r2SCAN+rVV10 run on C8H8N18O8 (space group P-1) finished: ratio of bulk modulus to shear modulus = 2.63, longitudinal sound velocity vL = 3.91 km s⁻¹, vt = 1.97 km s⁻¹, Debye velocity = 2.20 km s⁻¹, Debye temperature = 306 K, κL,min = 0.95 W/(m K)